Q: What does r²SCAN+SOC give for the (10-10) surface plane of Ti4Nb3Pt2 in P-3m1, trigonal (7.7 Å film)?
A: The density of electronic states g(E) within roughly 0.2 eV on either side of the Fermi level is 0.865 states/eV per atom.

Task: estimate the PBEsol result for the (010) surface plane of Ca2Fe2Ge2N in C2/m, monoclinic (3.9 Å film).
Answer: density of electronic states g(E) within roughly 0.2 eV on either side of the Fermi level 0.589 states/eV per atom

Q: What does rMGGAC give for the (110) surface plane of half-Heusler MgPdSb (19.9 Å film)?
A: The density of electronic states g(E) within roughly 0.2 eV on either side of the Fermi level is 0.406 states/eV per atom.

Task: estimate the r²SCAN+SOC result for InAl2P2Sb in P3m1, trigonal.
Answer: density of electronic states g(E) within roughly 0.2 eV on either side of the Fermi level 0.086 states/eV per atom

Q: What does PBEsol give for Y3CuGa2Al3 in P-62m, hexagonal?
A: The density of electronic states g(E) within roughly 0.2 eV on either side of the Fermi level is 0.440 states/eV per atom, the Hill shear modulus is 59.82 GPa, the VRH Young's modulus is 146.1 GPa, the elastic stiffness c11 is 145.9 GPa, the elastic stiffness c12 is 54.02 GPa and the elastic stiffness c13 is 58.77 GPa.

Task: estimate the vdW-DF-cx result for the (110) surface plane of Co2ZnSi in Fm-3m, cubic (3.9 Å film) (remark: doubtful: the average over energy may be far from the value at the Fermi level itself, and can even change the other way).
Answer: density of electronic states g(E) within roughly 0.2 eV on either side of the Fermi level 1.604 states/eV per atom

Task: estimate the optB86b-vdW result for the (11-20) surface plane of PdCo2NiGe2 in P3m1, trigonal (6.0 Å film).
Answer: density of electronic states g(E) within roughly 0.2 eV on either side of the Fermi level 0.896 states/eV per atom, degree of spin polarisation around E_F -27.53 % and largest single-site spin moment (m_max) 0.849 μ_B

Q: What does r2SCAN give for CaZn2Si2 in I4/mmm, tetragonal?
A: The density of electronic states g(E) within roughly 0.2 eV on either side of the Fermi level is 0.171 states/eV per atom.

Q: What does r2SCAN give for the (110) surface plane of Ag3CuAl3 in I4mm, tetragonal (10.5 Å film)?
A: The density of electronic states g(E) within roughly 0.2 eV on either side of the Fermi level is 0.243 states/eV per atom.

Q: What does r2SCAN give for the (110) surface plane of Ta3V in Fm-3m, cubic (4.5 Å film)?
A: The density of electronic states g(E) within roughly 0.2 eV on either side of the Fermi level is 1.460 states/eV per atom.

Task: estimate the PBEsol result for Ba2AgCu in R3m.
Answer: density of electronic states g(E) within roughly 0.2 eV on either side of the Fermi level 0.677 states/eV per atom, Fermi velocity averaged over the Fermi surface 3.670 10⁵ m/s, Hill shear modulus 8.22 GPa, VRH Young's modulus 21.43 GPa, elastic stiffness c11 41.92 GPa and elastic stiffness c12 17.08 GPa

Task: estimate the r²SCAN+rVV10 result for the (100) surface plane of Y4InSe3 in I4/mmm, tetragonal (11.6 Å film) (remark: doubtful).
Answer: density of electronic states g(E) within roughly 0.2 eV on either side of the Fermi level 0.309 states/eV per atom

Q: What does HSE06 give for the (11-20) surface of HfZrN2 in P63/mmc (6.3 Å film)?
A: The density of electronic states g(E) within roughly 0.2 eV on either side of the Fermi level is 0.143 states/eV per atom.

Task: estimate the EV93 result for the (110) surface plane of Ba4MgIn in P4/mmm, tetragonal (12.0 Å film) (remark: doubtful).
Answer: density of electronic states g(E) within roughly 0.2 eV on either side of the Fermi level 1.177 states/eV per atom

Q: What does r²SCAN+rVV10 give for CrRh5 in P-62m?
A: The density of electronic states g(E) within roughly 0.2 eV on either side of the Fermi level is 1.109 states/eV per atom.

Q: What does HSE06 give for the (10-10) surface plane of iron tetraboride (FeB4) in P63/mmc, hexagonal (9.9 Å film)?
A: The density of electronic states g(E) within roughly 0.2 eV on either side of the Fermi level is 0.140 states/eV per atom, the degree of spin polarisation around E_F is -20.39 % and the largest single-site spin moment (m_max) is 2.660 μ_B.

Q: What does MVS give for Hf2Ir in I4/mmm?
A: The density of electronic states g(E) within roughly 0.2 eV on either side of the Fermi level is 0.373 states/eV per atom and the Fermi velocity averaged over the Fermi surface is 5.457 10⁵ m/s.

Task: estimate the PBEsol result for the (010) surface plane of W4Mo4Cr in Fmmm, orthorhombic (4.7 Å film).
Answer: density of electronic states g(E) within roughly 0.2 eV on either side of the Fermi level 0.982 states/eV per atom

Q: What does HISS give for Ti2Ge in I4/mmm, tetragonal?
A: The density of electronic states g(E) within roughly 0.2 eV on either side of the Fermi level is 0.711 states/eV per atom.

Q: What does r2SCAN give for the (110) surface of Hf2Ru in P4/mmm (6.8 Å film)?
A: The density of electronic states g(E) within roughly 0.2 eV on either side of the Fermi level is 0.775 states/eV per atom.

Task: estimate the LDA result for the (100) surface plane of Mg2ScZn in I4/mmm, tetragonal (6.8 Å film).
Answer: density of electronic states g(E) within roughly 0.2 eV on either side of the Fermi level 0.883 states/eV per atom

Task: estimate the v2-sregTM result for the (001) surface plane of PdAsS in P213, cubic (8.9 Å film).
Answer: density of electronic states g(E) within roughly 0.2 eV on either side of the Fermi level 0.452 states/eV per atom

Task: estimate the r2SCAN result for Ti2NbIn in P4/mmm.
Answer: density of electronic states g(E) within roughly 0.2 eV on either side of the Fermi level 0.952 states/eV per atom and Fermi velocity averaged over the Fermi surface 3.414 10⁵ m/s

Task: estimate the HISS result for the (110) surface plane of RhAuGa3 in C2/m, monoclinic (13.1 Å film).
Answer: density of electronic states g(E) within roughly 0.2 eV on either side of the Fermi level 0.256 states/eV per atom